When the gas-phase protonolysis TS for Hf(OH)2Cl2 + H2O → Hf(OH)3Cl + HCl (singlet pathway) is calculated with ωB97X-D3(BJ), the incipient H–Cl bond distance is 1.39 Å and the Mayer bond order of the developing hydrogen–chlorine bond is 0.74.
When the transition state of the gas-phase silylation NiCl2 + SiH2Cl2 → Ni(SiHCl2)Cl + HCl (triplet path) is calculated with ωB97X-D3(BJ), the incipient H–Cl bond distance is 1.47 Å and the Mayer bond order of the developing hydrogen–chlorine bond is 0.54.
We ran ωB97X-D3(BJ) on the transition state of the gas-phase protolysis SiCl3NH2 + NH3 → SiCl2(NH2)2 + HCl (singlet path) and found that its incipient H–Cl bond distance is 1.83 Å and its Mayer bond order of the developing hydrogen–chlorine bond is 0.34.
We ran ωB97X-D3(BJ) on the post-reaction complex of the gas-phase protolysis RuHCl(CO)3 + H2 → RuH2(CO)3 + HCl (spin singlet) and found that its r(H–Cl) for the bond made in the reaction is 1.28 Å and its Mayer bond index of the H-Cl bond that the reaction creates is 0.95.
When the transition state of the gas-phase protolysis Nb(CH3)3Cl2 + HI → Nb(CH3)3ClI + HCl (singlet path) is calculated with ωB97X-D3(BJ), the incipient H–Cl bond distance is 1.59 Å and the Mayer bond order of the developing hydrogen–chlorine bond is 0.39.
We ran ωB97X-D3(BJ) on the gas-phase protonolysis TS for GeCl3OCH3 + CH3OH → GeCl2(OCH3)2 + HCl (singlet pathway) and found that its incipient H–Cl bond distance is 1.66 Å and its Mayer bond order of the developing hydrogen–chlorine bond is 0.41.
We ran ωB97X-D3(BJ) on the reactant complex of the gas-phase protolysis SnCl2 + CH3C(O)OH → Sn(CH3C(O)O)Cl + HCl (singlet) and found that its r(H–Cl) for the bond made in the reaction is 2.07 Å and its Mayer bond index of the H-Cl bond that the reaction creates is 0.16.
We ran ωB97X-D3(BJ) on the post-reaction complex of the gas-phase protolysis MoHCl3 + H2 → MoH2Cl2 + HCl (on the triplet surface) and found that its r(H–Cl) for the bond made in the reaction is 1.29 Å and its Mayer bond index of the H-Cl bond that the reaction creates is 0.93.